Simulation summary

Within HSE06 on r²SCAN geometries, an O atom (bonded to 2 In and 2 Zn; 2.90 Å from the defect) at interstitial H (charge -1; as H on metal; nearest metals Zn at 1.7 Å, In at 2.1 Å, In at 3.0 Å, Zn at 3.3 Å and In at 3.9 Å) in amorphous In-Zn oxide (In:Zn = 2:1) (remark: such values missed their lab check; a learned potential made the glass; usually not the lowest form at this charge) is found to have a quadrupole coupling C_Q of ¹⁷O of 1.32 MHz.
An O atom (bonded to 2 Ga and 2 Zn; 2.93 Å from the defect) at interstitial H (charge -1; as H on metal; nearest metals Zn at 1.8 Å, In at 1.8 Å, In at 2.7 Å, Zn at 3.3 Å and Zn at 3.3 Å) in amorphous In-Ga-Zn oxide (In:Ga:Zn = 3:2:1) was studied in r2SCAN (remark: such values missed their lab check; a learned potential made the glass; usually not the lowest form at this charge), where its quadrupole coupling C_Q of ¹⁷O equals 3.95 MHz and its field-gradient asymmetry η equals 0.45.
An O atom (bonded to 3 Ga; 3.93 Å from the defect) at an O vacancy (charge 0; the missing O was bonded to 2 Ga and 1 Zn; nearest metals Ga at 1.4 Å, Ga at 1.7 Å, Zn at 2.1 Å, Ga at 3.5 Å and Ga at 3.8 Å) in amorphous Ga-Zn-O with Ga:Zn = 2:1 was studied in r2SCAN (remark: such values missed their lab check; a learned potential made the glass), where its quadrupole coupling C_Q of ¹⁷O equals 5.54 MHz and its field-gradient asymmetry η equals 0.39.
An O atom (bonded to 3 Ga; 2.44 Å from the defect) at interstitial H (charge -1; as a hydroxyl; nearest metals Ga at 2.4 Å, Ga at 2.5 Å, In at 2.6 Å, Ga at 3.0 Å and Ga at 3.1 Å) in amorphous In-Ga-O with In:Ga = 1:5 was studied in LAK on r²SCAN geometries (remark: such values missed their lab check; a learned potential made the glass; metals trap two of the electrons, and in HSE06 such forms are almost never as stable as charge +1), where its quadrupole coupling C_Q of ¹⁷O equals 5.90 MHz.
An O atom (bonded to 1 In and 3 Zn; 3.88 Å from the defect) at an O vacancy (charge 0; the missing O was bonded to 3 In and 1 Zn; nearest metals In at 1.8 Å, In at 2.0 Å, Zn at 2.5 Å, In at 2.7 Å and In at 3.5 Å) in amorphous In-Zn oxide (In:Zn = 1:3) was studied in LAK on r²SCAN geometries (remark: such values missed their lab check; a learned potential made the glass; it may ionize in a larger cell), where its quadrupole coupling C_Q of ¹⁷O equals 2.15 MHz.
An O atom (bonded to 1 In and 2 Ga at 1.87 to 2.26 Å) in amorphous In-Ga-Zn oxide (In:Ga:Zn = 2:3:1) (defect-free, quenched sample 3) was studied in LAK on r²SCAN geometries (remark: such values missed their lab check; a learned potential made the glass; the sign means little, as η is near 1), where its quadrupole coupling C_Q of ¹⁷O equals -2.99 MHz.
An O atom (bonded to 2 Ga and 1 Zn; 2.60 Å from the defect) at an O vacancy holding two H (charge 0; as two H on metals; the missing O was bonded to 2 In and 2 Zn; nearest metals In at 2.2 Å, In at 2.2 Å, Zn at 2.4 Å, Zn at 3.1 Å and Zn at 3.1 Å) in amorphous mixed oxide of indium, gallium and zinc in the atomic proportions 2:1:3 was studied in LAK on r²SCAN geometries (remark: such values missed their lab check; a learned potential made the glass), where its quadrupole coupling C_Q of ¹⁷O equals 5.66 MHz.
An O atom (bonded to 1 Ga and 2 Zn; 3.85 Å from the defect) at an O vacancy holding one H (charge -1; as H on metal; the missing O was bonded to 1 Ga and 3 Zn; nearest metals Zn at 1.8 Å, Zn at 1.9 Å, Ga at 2.3 Å, Zn at 2.4 Å and Zn at 3.3 Å) in amorphous Ga-Zn oxide (Ga:Zn = 1:2) was studied in LAK on r²SCAN geometries (remark: such values missed their lab check; a learned potential made the glass; metals trap two of the electrons, and in HSE06 such forms are almost never as stable as charge +1; includes a lasting rearrangement of the glass), where its quadrupole coupling C_Q of ¹⁷O equals 4.09 MHz.
An O atom (bonded to 3 Ga and 1 Zn; to 2 Ga and 2 Zn without the defect; 2.28 Å from the defect) at an O vacancy (charge +2; the missing O was bonded to 2 Ga and 1 Zn; nearest metals Ga at 2.0 Å, Ga at 2.1 Å, Zn at 2.1 Å, Ga at 2.2 Å and Ga at 3.2 Å) in amorphous Ga-Zn-O with Ga:Zn = 1:1 was studied in LAK on r²SCAN geometries (remark: such values missed their lab check; a learned potential made the glass; includes a lasting rearrangement of the glass; the sign means little, as η is near 1), where its quadrupole coupling C_Q of ¹⁷O equals -3.14 MHz.
Within LAK on r²SCAN geometries, an O atom (bonded to 1 In, 1 Ga and 1 Zn; 2.64 Å from the defect) at an O vacancy holding one H (charge +1; as H on metal; the missing O was bonded to 1 In and 2 Ga; nearest metals Ga at 1.9 Å, In at 2.1 Å, Ga at 2.4 Å, Zn at 2.8 Å and In at 3.6 Å) in amorphous mixed oxide of indium, gallium and zinc in the atomic proportions 1:2:1 (remark: such values missed their lab check; a learned potential made the glass) is found to have a quadrupole coupling C_Q of ¹⁷O of 2.45 MHz.
An O atom (bonded to 2 In and 2 Ga at 1.85 to 2.37 Å) in amorphous In-Ga-O with In:Ga = 1:2 (defect-free, quenched sample 3) was studied in LAK on r²SCAN geometries (remark: such values missed their lab check; a learned potential made the glass; the sign means little, as η is near 1), where its quadrupole coupling C_Q of ¹⁷O equals 1.63 MHz.
An O atom (bonded to 3 In; 3.26 Å from the defect) at an O vacancy (charge 0; the missing O was bonded to 2 In and 1 Ga; nearest metals In at 1.7 Å, Ga at 1.8 Å, In at 2.6 Å, Zn at 3.7 Å and Ga at 3.8 Å) in amorphous mixed oxide of indium, gallium and zinc in the atomic proportions 10:1:1 was studied in r2SCAN (remark: such values missed their lab check; a learned potential made the glass), where its quadrupole coupling C_Q of ¹⁷O equals 5.67 MHz and its field-gradient asymmetry η equals 0.53.
An O atom (bonded to 4 In; 2.63 Å from the defect) at an O vacancy with one H 2.2 Å away (charge -1; as H on metal; the missing O was bonded to 4 In; the metals nearest to the vacant site are In at 1.8 Å, In at 2.0 Å, In at 2.4 Å, In at 2.6 Å and In at 3.7 Å) in amorphous mixed oxide of indium, gallium and zinc in the atomic proportions 3:1:1 was studied in LAK on r²SCAN geometries (remark: such values missed their lab check; a learned potential made the glass; it may ionize in a larger cell; metals trap two of the electrons, and in HSE06 such forms are almost never as stable as charge +1), where its quadrupole coupling C_Q of ¹⁷O equals 2.50 MHz.
An O atom (bonded to 2 Ga and 1 Zn; 3.15 Å from the defect) at an O vacancy holding one H (charge -1; as H on metal; the missing O was bonded to 4 Zn; nearest metals Zn at 1.6 Å, Zn at 1.8 Å, Zn at 1.8 Å, Zn at 2.3 Å and Zn at 3.1 Å) in amorphous mixed oxide of indium, gallium and zinc in the atomic proportions 1:3:6 was studied in r2SCAN (remark: such values missed their lab check; a learned potential made the glass; metals trap two of the electrons, and in HSE06 such forms are almost never as stable as charge +1), where its quadrupole coupling C_Q of ¹⁷O equals 5.94 MHz and its field-gradient asymmetry η equals 0.03.
Within LAK on r²SCAN geometries, an O atom (neighbours Zn at 1.97 Å (which has 4 O), Zn at 2.03 Å (4 O), Zn at 2.03 Å (4 O), Zn at 2.12 Å (4 O); 2.58 Å from the defect) at interstitial H (charge -1; as H on metal; nearest metals Zn at 1.5 Å, Zn at 2.0 Å, Zn at 2.7 Å, Zn at 2.8 Å and Zn at 3.0 Å) in amorphous Ga-Zn oxide (Ga:Zn = 1:5) (remark: such values missed their lab check; a learned potential made the glass; usually not the lowest form at this charge) is found to have a quadrupole coupling C_Q of ¹⁷O of 4.25 MHz and a field-gradient asymmetry η of 0.30.
Within r²SCAN with semicore states, an O atom (bonded to 3 In and 1 Zn at 2.03 to 2.54 Å) in amorphous In-Zn-O with In:Zn = 1:1 (defect-free, quenched sample 5) (remark: such values missed their lab check; a learned potential made the glass) is found to have a quadrupole coupling C_Q of ¹⁷O of 2.93 MHz.
An O atom (bonded to 3 Ga at 1.85 to 1.92 Å) in Ga2O3 in the amorphous state (defect-free, quenched sample 5) was studied in r²SCAN with semicore states (remark: such values missed their lab check; a learned potential made the glass), where its quadrupole coupling C_Q of ¹⁷O equals 5.76 MHz.
Within r2SCAN, an O atom (bonded to 4 In; 3.22 Å from the defect) at interstitial H (charge +1; as a hydroxyl; nearest metals Zn at 2.3 Å, In at 2.4 Å, In at 2.4 Å, In at 2.6 Å and In at 3.7 Å) in amorphous In-Zn-O with In:Zn = 5:1 (remark: such values missed their lab check; a learned potential made the glass) is found to have a quadrupole coupling C_Q of ¹⁷O of 2.00 MHz and a field-gradient asymmetry η of 0.59.
Within HSE06 on r²SCAN geometries, an O atom (bonded to 3 Ga and 1 Zn; 3.29 Å from the defect) at interstitial H (charge +1; as a hydroxyl; nearest metals Ga at 2.3 Å, Zn at 2.4 Å, Zn at 2.4 Å, Ga at 2.7 Å and Ga at 3.0 Å) in amorphous mixed oxide of indium, gallium and zinc in the atomic proportions 1:4:1 (remark: such values missed their lab check; a learned potential made the glass) is found to have a quadrupole coupling C_Q of ¹⁷O of -2.73 MHz.
An O atom (bonded to 1 In and 2 Zn at 1.93 to 2.02 Å) in amorphous In-Zn oxide (In:Zn = 1:5) (defect-free, quenched sample 3) was studied in LAK on r²SCAN geometries (remark: such values missed their lab check; a learned potential made the glass), where its quadrupole coupling C_Q of ¹⁷O equals 3.89 MHz.
An O atom (bonded to 2 In and 1 Zn; 3.52 Å from the defect) at interstitial H (charge -1; as H on metal; nearest metals Ga at 1.6 Å, In at 2.0 Å, In at 3.1 Å, In at 3.3 Å and In at 3.4 Å) in amorphous mixed oxide of indium, gallium and zinc in the atomic proportions 4:1:1 was studied in r2SCAN (remark: such values missed their lab check; a learned potential made the glass; usually not the lowest form at this charge; includes a lasting rearrangement of the glass), where its quadrupole coupling C_Q of ¹⁷O equals 5.30 MHz and its field-gradient asymmetry η equals 0.61.
Within LAK on r²SCAN geometries, an O atom (bonded to 3 Ga at 1.84 to 1.90 Å) in amorphous Ga-Zn-O with Ga:Zn = 5:1 (defect-free, quenched sample 5) (remark: such values missed their lab check; a learned potential made the glass) is found to have a quadrupole coupling C_Q of ¹⁷O of 5.48 MHz.
An O atom (bonded to 2 In and 1 Ga; to 3 In and 1 Ga without the defect; 3.54 Å from the defect) at an O vacancy holding two H (charge 0; as two H on metals; the missing O was bonded to 2 In and 1 Ga; nearest metals Ga at 1.9 Å, In at 2.0 Å, In at 2.1 Å, In at 3.4 Å and In at 3.8 Å) in amorphous In-Ga-O with In:Ga = 2:1 was studied in LAK on r²SCAN geometries (remark: such values missed their lab check; a learned potential made the glass; the structure isn't a minimum in HSE06; includes a lasting rearrangement of the glass), where its quadrupole coupling C_Q of ¹⁷O equals 1.59 MHz.
An O atom (bonded to 1 In and 3 Zn; 3.68 Å from the defect) at interstitial H (charge -1; as H on metal; nearest metals Zn at 1.7 Å, Zn at 1.7 Å, Zn at 2.6 Å, Zn at 2.7 Å and Zn at 2.9 Å) in amorphous In-Zn-O with In:Zn = 1:2 was studied in r2SCAN (remark: such values missed their lab check; a learned potential made the glass; usually not the lowest form at this charge; includes a lasting rearrangement of the glass), where its quadrupole coupling C_Q of ¹⁷O equals -1.11 MHz and its field-gradient asymmetry η equals 0.41.